First-principles data

amorphous SiO₂ with 4.1 OH/nm², reaction RuCpEt(CO)2 → Ru(C5H5)Et(CO)* + CO (RuCpEt(CO)2 = dicarbonyl(cyclopentadienyl)(ethyl)ruthenium) at a full inhibitor layer of acetic acid (bound by AcOH + OH* → C2H3O2* + H2O; 3.4 per nm²), less one molecule per cell,, cell footprint 1.45 nm² | HSE06-D3(BJ)//r²SCAN+rVV10 (remark: not checked against measurements; one patch of a glass that a learned potential made; the slab has a lower form) | reaction energy with the products still adsorbed, referenced to the separated reactants: 1.24 eV
amorphous HfO₂ with 6.7 OH/nm², reaction O-H* + HfCp(NMe2)3 → O-Hf(C5H5)(NMe2)2* + HNMe2 (HfCp(NMe2)3 = (cyclopentadienyl)tris(dimethylamido)hafnium) at a full inhibitor layer of 1,2,4-triazole (bound by triazole + OH* → C2H2N3* + H2O; 4.2 per nm²), cell footprint 1.19 nm² | rev-vdW-DF2//r²SCAN+rVV10 (remark: not checked against measurements; a surface atom is drawn up, over an unknown barrier; one patch of a glass that a learned potential made) | reaction energy with the products still adsorbed, referenced to the separated reactants: -0.27 eV | ΔE_r for non-interacting reactants going to non-interacting products: 0.23 eV
bare W(110) surface, reaction [C6H6N]* + HfCp2Cl2 → Cl* + [C6H6N]Hf(C5H5)2Cl* (HfCp2Cl2 = dichlorobis(cyclopentadienyl)hafnium) at a full inhibitor layer of aniline (bound by aniline → C6H6N* + ½ H2; 2.7 per nm²), less one molecule per cell,, cell footprint 1.48 nm² | rev-vdW-DF2//r²SCAN+rVV10 (remark: not checked against measurements) | reaction energy with the products still adsorbed, referenced to the separated reactants: -0.87 eV
bare TiN(100) slab, reaction Ru(EtCp)(NC4H4) → C11H12NRu* + H* (by C-H scission, on the surface's metal atoms; Ru(EtCp)(NC4H4) = (ethylcyclopentadienyl)(pyrrolyl)ruthenium), cell footprint 1.16 nm² | optB88-vdW//r²SCAN+rVV10 (remark: not checked against measurements) | reaction energy with the products still adsorbed, referenced to the separated reactants: -1.55 eV
bare Cu(100) surface, reaction Ru(tmm)(CO)3 → Ru(tmm)(CO)2* + CO* (Ru(tmm)(CO)3 = tricarbonyl(trimethylenemethane)ruthenium), cell footprint 1.01 nm² | optB88-vdW//r²SCAN+rVV10 (remark: not checked against measurements) | E(adsorbed products) − E(separated reactants), with the surface annealed: -1.50 eV
bare Ru(0001) surface, reaction MoO2Cl2 → MoOCl2* + O* at a full inhibitor layer of butanal (bound by butanal → C4H7O* + ½ H2; 3.8 per nm²), cell footprint 1.57 nm² | r²SCAN+rVV10 (remark: not checked against measurements; the inhibitors move aside, over an unknown barrier) | reaction energy with the products still adsorbed, referenced to the separated reactants: -1.44 eV
0.50 ML O/Mo(110) in the (2×1) phase (3-fold hollow sites), reaction MoCl5 → MoCl4* + Cl* at a full inhibitor layer of butanethiol (bound by BuSH → C4H9S* + ½ H2; 5.0 per nm²), cell footprint 1.82 nm² | r²SCAN+rVV10 (remark: not checked against measurements; includes a rearrangement of the surface) | reaction energy with the products still adsorbed, referenced to the separated reactants: -0.86 eV
amorphous Al₂O₃ with 7.2 OH/nm², reaction butanal → butanal* (bound by its C and its O, with one of the surface's OH pulled off it and onto the C in the product's settled form), cell footprint 1.11 nm² | optB88-vdW//r²SCAN+rVV10 (remark: not checked against measurements; one patch of a glass that a learned potential made; the slab has a lower form) | E(adsorbed products) − E(separated reactants), with the surface annealed: -0.97 eV
β-Si3N4(0001) with 6.0 OH and 6.0 NH per nm², carrying the product of Mo(cht)(CO)3 → Mo(cht)(CO)2* + CO, reaction Mo(cht)(CO)2* + H2 → Mo(cht)(CO)(H2)* + CO, cell footprint 1.50 nm² | rev-vdW-DF2//r²SCAN+rVV10 (remark: not checked against measurements; the precursor's own reaction is doubtful; the slab has a lower form) | reaction energy with the products still adsorbed, referenced to the separated reactants: 1.45 eV | ΔE_r for non-interacting reactants going to non-interacting products: 1.46 eV | ΔE_des (gaseous product): 0.02 eV
amorphous MoO3 with 4.1 OH per nm² (a model of molybdenum's native oxide), carrying the product of O-H* + Ru(dmpd)2 → O-Ru(dmpd)* + Hdmpd, reaction Ru(dmpd)* + H2 → RuH* + Hdmpd, cell footprint 1.46 nm² | HSE06-D3(BJ)//r²SCAN+rVV10 (remark: not checked against measurements; its electronic state is in doubt; one patch of a glass that a learned potential made; the precursor's own reaction is doubtful) | ΔE_r for non-interacting reactants going to non-interacting products: 2.13 eV
amorphous WO3 with 4.1 OH per nm² (a model of tungsten's native oxide), reaction MoCl5 → MoCl4* + Cl* at a full inhibitor layer of trimethoxy(propyl)silane (bound by Si(nPr)(OMe)3 + H* → SiC5H13O2* + CH4O; 2.0 per nm²), 1.46 nm² cell | optB88-vdW//r²SCAN+rVV10 (remark: not checked against measurements; one patch of a glass that a learned potential made) | reaction energy with the products still adsorbed, referenced to the separated reactants: -0.58 eV